Computed values

AuSn (P6₃/mmc), NiAs-type phase, under pure shear stress on (0001) along [11̄00] / RPBE / shear force per unit deformed area at 14% shear strain: 2.08 GPa / shear force per unit deformed area at 17.5% shear strain: 1.61 GPa